DFT results

When a Mg dopant on an In site (Mg_In) in bixbyite In₂O₃ (#206) (charge 0, spin 1/2, on the In site with 6 O at a mean 2.19 Å, about C2 symmetry, nucleus: In with 6 O at 2.17 to 2.23 Å, 4.74 Å from the atom with the most spin, mean of 2 alike) is calculated with r²SCAN on HSE06 geometries (remark: a lower, rearranged state exists), the quadrupolar coupling constant CQ of ¹¹⁵In is 147 MHz and the ∫(ρ↑ − ρ↓) dV over the atom's Voronoi cell is 0.000 electrons.